Computed values

With MACE-MPA-0 (machine-learned potential), we obtain for Nb4N2PAs in P-6m2, hexagonal a compression modulus of 273 GPa.
With PBEsol, we obtain for OsRuP4 in P2/m a compression modulus of 219 GPa.
Calculations on LaCuN in P42/mmc with MACE-MPA-0 (machine-learned potential) yield a compression modulus of 87 GPa.
Calculations on ordered Mg0.25Zn0.75Se in P-43m, cubic with HSE06 yield a compression modulus of 59 GPa.